First-principles data

Calculations on tungsten substituted for titanium at the (113) twin boundary in C54-structured TiSi2 (most stable site, one solute atom per 0.72 nm², with a the shortest axis and c the longest) with r2SCAN yield a shortest W-Si distance from the solute of 2.47 Å, a shortest W-Ti distance from the solute of 3.11 Å, a Bader charge of the W solute of -0.01 e and a Voronoi volume of the W solute of 14.3 Å³.